formula; system; theory; remark; result
a-As2Se3; one NH3 molecule, at the top of the barrier in one periodic cell's bottleneck, closest contact 2.57 Å between H of the gas and Se of the glass, opening centred 2.03 Å from the nearest atom of the undisturbed structure; r²SCAN+rVV10; "a learned potential made the glass; a lower path may be missing"; "net charge of the molecule from Bader analysis -0.01 e; maximum bond length in the molecule 1.020 angstrom; maximum atomic displacement of the glass 1.23 angstrom; glass-network distortion energy ΔE_dist 0.57 eV"
amorphous GeO2; one HF molecule, at one cell's bottleneck, centred 3.02 Å from the nearest atom of the undisturbed glass, closest contact H to O 2.35 Å, at the transition state; r²SCAN+rVV10; "a learned potential made the glass; a lower path may be missing"; "net charge of the molecule from Bader analysis -0.01 e; bond length of the molecule 0.936 angstrom; maximum atomic displacement of the glass 0.17 angstrom; glass-network distortion energy ΔE_dist 0.07 eV"